Calculated properties

the monoclinic Sc3Y2N5 (100) surface (C2/m, No. 12) (9.5 Å thick film) was studied in MACE-MPA-0 (machine-learned potential), where its surface energy equals 2.49 J/m².
A two-dimensional (2D) nanosheet of monoclinic VWS4 (C2/m, No. 12) (4 monolayers) was studied in PBE+rVV10L, where its work function equals 5.92 eV.
the rhombohedral ordered Sn0.2Ge0.8Se0.2Te0.8 (11-20) surface (R3m, No. 160) (8.4 Å thick film) was studied in DFT (PBE), where its electron affinity equals 3.98 eV.
Within RPBE, rhombohedral Al3NO3 (R-3m, No. 166) is found to have a computed widest gap near the Fermi level of 4.297 eV and a computed gap between filled and empty levels of 4.297 eV.
trigonal TaSiC2 (P3m1, No. 156) was studied in DFT (PBE), where its density of states within about 0.4 eV of the Fermi level equals 0.300 states/eV per atom.
Within WC, the tetragonal Al3Rh (110) surface (P4/mmm, No. 123) (4.0 Å thick film) is found to have a surface energy of 1.72 J/m².
The (10-10) surface of CoAl (R-3m) (4.6 Å film) was studied in DFT (PBEsol), where its work function equals 4.37 eV.
the monoclinic Bi2Sn2Ni3 (001) surface (C2/m, No. 12) (15.7 Å thick film) was studied in DFT (PBEsol), where its computed band gap equals 0.00 eV.
Zr_Ta (q = 0) (site 2 of 2) in monoclinic ordered Hf0.5Zr0.5TaS4 (P2/m, No. 10) (24-atom cell, μ_i = μ_i(pure element)) was studied in PET-MAD-S 1.6 (machine-learned potential) (remark: doubtful: it includes the strain energy of another functional's geometry), where its formation energy equals -1.60 eV.
the trigonal ordered AlP0.5Sb0.5 (11-20) surface (P3m1, No. 156) (6.1 Å thick film) was studied in PBE+D3(BJ), where its ionization potential equals 5.07 eV.
The (100) surface of La4N2S3 (Pnnm) (6.8 Å film) was studied in PET-OMat-S (machine-learned potential) (remark: doubtful: the cells may differ in a second way, such as a distortion that only some of them made, so their differences needn't come from the stated change), where its surface energy equals 0.66 J/m².
Within SevenNet-l3i5+D3(BJ) (machine-learned potential), monoclinic ordered Sn0.5Ge0.5Bi2Te4 (Cm, No. 8) is found to have a bulk modulus of 45 GPa.
Within DFT (PBEsol), the tetragonal NiPd2RuGe2 (001) surface (P-4m2, No. 115) (19.5 Å thick film) is found to have a density of states within about 0.2 eV of the Fermi level of 0.918 states/eV per atom.
Within DFT (PBEsol), a thin film exposing the (110) face of HgTe (t ≈ 12 Å, outermost Te atoms replaced with S) is found to have an ionization potential of 5.20 eV.
the 2H-GaP (11-20) surface (7.6 Å thick film) was studied in r2SCAN meta-GGA, where its ionization potential equals 5.81 eV. Experimentally, GaP (F-43m) has an ionisation energy of 6.01 eV.
A thin film exposing the (10-10) face of ZnSe (t ≈ 10 Å, outermost Se atoms replaced with Te) was studied in DFT-LDA, where its electron affinity equals 4.00 eV.